First-principles data

[HSE06] Al2O3, chromium interstitial migration, corundum, +3 charge state, unpaired electrons: 3 (remark: 1 of the search's elastic bands or relaxations gave no result, which could hide a lower path; this method missed its lab check): migration barrier along [0 0 1] = 3.34 eV
[HSE06] OZn, gold interstitial migration, +1 charge state (remark: this method missed its lab check): 3D migration barrier = 1.12 eV